First-principles data

At the TASK level, a C dangling bond (backed by three Si, a C adatom on the hollow site) near the interface of SiO2 on the polar faces of 4H-SiC (model 4) (0.4 Å into the a-SiO2 from interface 1, (0001) Si face of 4H-SiC in contact with SiO2) (remark: one site in one model; shallow levels aren't counted) shows a stable charge state in the p-type limit (E_F at the top of the 4H-SiC valence band) of 0.00 e and a q at E_F = E_CBM (4H-SiC) of -1 e.